First-principles data

r²SCAN+rVV10 gives Na₂ScHf₂As₃S₂ [I4/mmm, tetragonal] (face: (0 0 1)) a mean surface energy of the equilibrium shape of 0.51 J/m², a share of the equilibrium shape on its main form of face of 49 %, a flatness of the equilibrium shape of 2.16, an elongation of the equilibrium shape of 1, a sphericity of the equilibrium shape of 0.78 and a formation energy of a 5 nm particle of -1.257 eV per atom.

r²SCAN+rVV10 predicts that HgSn₁₃Se₂₆ [P1̄, triclinic] has a mean surface energy of the equilibrium shape of 0.26 J/m², a share of the equilibrium shape on its main form of face of 54 %, a flatness of the equilibrium shape of 2.93, an elongation of the equilibrium shape of 1.06, a sphericity of the equilibrium shape of 0.75 and a formation energy of a 5 nm particle of -0.340 eV per atom.

r2SCAN predicts that Cd₃Al₇B₁₂ [P3m1, trigonal] (face: (1 0 15)) has a mean surface energy of the equilibrium shape of 0.61 J/m², a share of the equilibrium shape on its main form of face of 69 %, a flatness of the equilibrium shape of 5.19, an elongation of the equilibrium shape of 1 and a formation energy of a 5 nm particle of 0.060 eV per atom.

r²SCAN+rVV10 predicts that KTi₂VSb₅ [Cmmm, orthorhombic] has a mean surface energy of the equilibrium shape of 0.47 J/m², a share of the equilibrium shape on its main form of face of 54 %, a flatness of the equilibrium shape of 3.02, an elongation of the equilibrium shape of 1.04, a sphericity of the equilibrium shape of 0.76 and a formation energy of a 5 nm particle of -0.300 eV per atom.

r2SCAN predicts that BaSc₂Se₄ [Cmcm, orthorhombic] has a mean surface energy of the equilibrium shape of 0.46 J/m², a share of the equilibrium shape on its main form of face of 49 %, a flatness of the equilibrium shape of 1.16, an elongation of the equilibrium shape of 1.3, a sphericity of the equilibrium shape of 0.88 and a formation energy of a 5 nm particle of -1.987 eV per atom.

r²SCAN+U gives Rb₂NiTeO₆ [P3̄m1, trigonal] a mean surface energy of the equilibrium shape of 0.31 J/m², a share of the equilibrium shape on its main form of face of 86 %, a flatness of the equilibrium shape of 1, an elongation of the equilibrium shape of 4.92 and a formation energy of a 5 nm particle of -1.280 eV per atom.

r2SCAN predicts that SrPtO₃ [Pnma, orthorhombic] has a mean surface energy of the equilibrium shape of 0.77 J/m², a share of the equilibrium shape on its main form of face of 61 %, a flatness of the equilibrium shape of 1.19, an elongation of the equilibrium shape of 2.9, a sphericity of the equilibrium shape of 0.79 and a formation energy of a 5 nm particle of -1.607 eV per atom.

r2SCAN gives Cs₃Na₂Ti₈O₁₈ [C2/m, monoclinic] a mean surface energy of the equilibrium shape of 0.35 J/m², a share of the equilibrium shape on its main form of face of 70 %, a flatness of the equilibrium shape of 4, an elongation of the equilibrium shape of 1.28, a sphericity of the equilibrium shape of 0.63 and a formation energy of a 5 nm particle of -2.936 eV per atom.

r2SCAN gives Sc₅Hf₃Hg₃B₁₂N [P3m1, trigonal] a mean surface energy of the equilibrium shape of 1.09 J/m², a share of the equilibrium shape on its main form of face of 66 %, a flatness of the equilibrium shape of 4.32, an elongation of the equilibrium shape of 1 and a formation energy of a 5 nm particle of -0.790 eV per atom.

r2SCAN predicts that Sr₂Ho₃Ir₄Ge₄Si₆ [P4/mbm, tetragonal] (face: (0 0 1)) has a mean surface energy of the equilibrium shape of 1.35 J/m², a share of the equilibrium shape on its main form of face of 18 %, a flatness of the equilibrium shape of 1.07, an elongation of the equilibrium shape of 1, a sphericity of the equilibrium shape of 0.97 and a formation energy of a 5 nm particle of -0.602 eV per atom.

r2SCAN predicts that Co₁₁Ni₂In [P4/nmm, tetragonal] has a mean surface energy of the equilibrium shape of 1.15 J/m², a share of the equilibrium shape on its main form of face of 64 % and an elongation of the equilibrium shape of 1.

r2SCAN predicts that Ba₃HfO₅ [P4/ncc, tetragonal] (remark: with most of the surface rearranged) has a mean surface energy of the equilibrium shape of 0.60 J/m², a share of the equilibrium shape on its main form of face of 46 %, a flatness of the equilibrium shape of 1, an elongation of the equilibrium shape of 1, a sphericity of the equilibrium shape of 0.90 and a formation energy of a 5 nm particle of -3.055 eV per atom.